[rev-vdW-DF2] Si(111), with one H on each top Si atom, ordered monolayer of the alkene C13H27N (Si-H* + R-CH=CH2 → Si-CH2CH2R*, R = 11-aminoundecyl), 3.91 molecules per nm², 2 per cell: tail gauche bond count = 0 per cell, average number of molecule–surface bonds = 1 per molecule, mean d(C_mol–Si_surf) = 1.92 angstrom
[rev-vdW-DF2] clean wurtzite ZnO(10-10), ordered monolayer of the thiol C6H5F9S (R-SH → RS* + H*, R = 1H,1H,2H,2H-perfluorohexyl, H* on a surface anion), 2.98 molecules per nm², 1 per cell: tail gauche bond count = 0 per cell, average number of molecule–surface bonds = 2 per molecule, mean d(S_mol–Zn_surf) = 2.40 angstrom
[rev-vdW-DF2] clean Re(0001) single-crystal surface, ordered monolayer of the thiol C10H5F17S (R-SH → RS* + ½ H2, R = 1H,1H,2H,2H-perfluorodecyl), 2.54 molecules per nm², 1 per cell: tail gauche bond count = 1 per cell, average number of molecule–surface bonds = 3 per molecule, mean d(S_mol–Re_surf) = 2.64 angstrom
[rev-vdW-DF2] bare Ir(111), ordered monolayer of the alcohol C8H18O (R-OH → RO* + ½ H2, R = octyl), 4.49 molecules per nm², 2 per cell: tail gauche bond count = 0 per cell, average number of molecule–surface bonds = 1 per molecule, mean d(O_mol–Ir_surf) = 1.98 angstrom
[rev-vdW-DF2] bare Cu(100), ordered monolayer of the sulfonic acid C4H10O3S (R-SO3H → RSO3* + ½ H2, R = butyl), 3.94 molecules per nm², 1 per cell: tail gauche bond count = 0 per cell, average number of molecule–surface bonds = 4 per molecule, mean d(O_mol–Cu_surf) = 2.20 angstrom
[rev-vdW-DF2] bare tetragonal SrTiO3(001), TiO2-ended, ordered monolayer of the phosphonic acid C12H27O3P (R-PO(OH)2 → RPO3H* + H*, R = dodecyl, H* on a surface anion), 2.2 molecules per nm², 2 per cell: tail gauche bond count = 0 per cell, average number of molecule–surface bonds = 2 per molecule, mean d(O_mol–Ti_surf) = 2.00 angstrom
[rev-vdW-DF2] bare Rh(111), ordered monolayer of the alcohol C12H26O (R-OH → RO* + ½ H2, R = dodecyl), 4.6 molecules per nm², 2 per cell: tail gauche bond count = 0 per cell, average number of molecule–surface bonds = 2.5 per molecule, mean d(O_mol–Rh_surf) = 2.14 angstrom
[rev-vdW-DF2] clean Au(111) single-crystal surface, ordered monolayer of the phosphonic acid C6H6F9O3P (R-PO(OH)2 → RPO3H* + ½ H2, R = 1H,1H,2H,2H-perfluorohexyl), 3.43 molecules per nm², 1 per cell (remark: without the herringbone reconstruction): tail gauche bond count = 0 per cell, average number of molecule–surface bonds = 2 per molecule, mean d(O_mol–Au_surf) = 2.31 angstrom
[rev-vdW-DF2] clean Ni(111) single-crystal surface, ordered monolayer of the sulfonic acid C12H26O3S (R-SO3H → RSO3* + ½ H2, R = dodecyl), 4.81 molecules per nm², 1 per cell: tail gauche bond count = 0 per cell, average number of molecule–surface bonds = 2 per molecule, mean d(O_mol–Ni_surf) = 1.96 angstrom